Crystal  System  Functional  Remark  Result
gaseous CrF5  name: chromium pentafluoride  binary-encounter-Bethe (BEB) theory on G0W0 levels//ωB97X-D3(BJ)  not checked against measurements  15 eV total electron ionisation (EI) cross-section 0.0222 Å²; 20 eV total electron ionisation (EI) cross-section 1.11 Å²; 30 eV total electron ionisation (EI) cross-section 3.86 Å²; 50 eV total electron ionisation (EI) cross-section 6.91 Å²; 70 eV total electron ionisation (EI) cross-section 8.31 Å²; 100 eV total electron ionisation (EI) cross-section 9.07 Å²
gaseous MoO2HCl  name: chlorohydridodioxomolybdenum  binary-encounter-Bethe (BEB) theory on Hartree-Fock orbitals with an ωB97M-V threshold  not checked against measurements  15 eV total electron ionisation (EI) cross-section 0.428 Å²; 20 eV total electron ionisation (EI) cross-section 2.33 Å²
gaseous Ta(CF3)F4  name: tetrafluoro(trifluoromethyl)tantalum  binary-encounter-Bethe (BEB) theory on G0W0 levels//ωB97X-D3(BJ)  not checked against measurements  15 eV total electron ionisation (EI) cross-section 0.138 Å²; 20 eV total electron ionisation (EI) cross-section 1.60 Å²; 30 eV total electron ionisation (EI) cross-section 5.57 Å²; 50 eV total electron ionisation (EI) cross-section 10.0 Å²; 70 eV total electron ionisation (EI) cross-section 12.1 Å²; 100 eV total electron ionisation (EI) cross-section 13.1 Å²
gaseous MoSF4  name: tetrafluorosulfidomolybdenum  binary-encounter-Bethe (BEB) theory on G0W0 levels//ωB97X-D3(BJ)  not checked against measurements  15 eV total electron ionisation (EI) cross-section 0.544 Å²; 20 eV total electron ionisation (EI) cross-section 2.64 Å²; 30 eV total electron ionisation (EI) cross-section 6.40 Å²; 50 eV total electron ionisation (EI) cross-section 10.1 Å²; 70 eV total electron ionisation (EI) cross-section 11.4 Å²; 100 eV total electron ionisation (EI) cross-section 11.9 Å²
gaseous InF3  name: indium trifluoride  binary-encounter-Bethe (BEB) theory on G0W0 levels//ωB97X-D3(BJ)  not checked against measurements  15 eV total electron ionisation (EI) cross-section 0.0686 Å²; 20 eV total electron ionisation (EI) cross-section 1.26 Å²; 30 eV total electron ionisation (EI) cross-section 3.31 Å²; 50 eV total electron ionisation (EI) cross-section 5.81 Å²; 70 eV total electron ionisation (EI) cross-section 6.91 Å²; 100 eV total electron ionisation (EI) cross-section 7.45 Å²
gaseous MnF3  name: manganese trifluoride  binary-encounter-Bethe (BEB) theory on G0W0 levels//ωB97X-D3(BJ)  not checked against measurements  15 eV total electron ionisation (EI) cross-section 0.0744 Å²; 20 eV total electron ionisation (EI) cross-section 1.16 Å²; 30 eV total electron ionisation (EI) cross-section 3.20 Å²; 50 eV total electron ionisation (EI) cross-section 5.39 Å²; 70 eV total electron ionisation (EI) cross-section 6.35 Å²; 100 eV total electron ionisation (EI) cross-section 6.88 Å²
gaseous LaF3  name: lanthanum trifluoride  binary-encounter-Bethe (BEB) theory on G0W0 levels//ωB97X-D3(BJ)  not checked against measurements  15 eV total electron ionisation (EI) cross-section 0.464 Å²; 20 eV total electron ionisation (EI) cross-section 2.06 Å²; 30 eV total electron ionisation (EI) cross-section 4.45 Å²; 50 eV total electron ionisation (EI) cross-section 7.19 Å²; 70 eV total electron ionisation (EI) cross-section 8.29 Å²; 100 eV total electron ionisation (EI) cross-section 8.71 Å²
gaseous MoOF4  name: tetrafluorooxomolybdenum  binary-encounter-Bethe (BEB) theory on G0W0 levels//ωB97X-D3(BJ)  not checked against measurements  15 eV total electron ionisation (EI) cross-section 0.0243 Å²; 20 eV total electron ionisation (EI) cross-section 1.35 Å²; 30 eV total electron ionisation (EI) cross-section 4.36 Å²; 50 eV total electron ionisation (EI) cross-section 7.63 Å²; 70 eV total electron ionisation (EI) cross-section 9.08 Å²; 100 eV total electron ionisation (EI) cross-section 9.81 Å²